Q: What does PBEsol give for the (001) diamond-cubic Ge surface (H-capped slab of thickness 10.1 Å)?
A: The surface energy referenced to the bulk and molecular H2 is 0.605 J m⁻².

Q: What does mBJ give for rhombohedral LuInAl2O6 (R3)?
A: The conduction-band effective mass is 0.45 m0.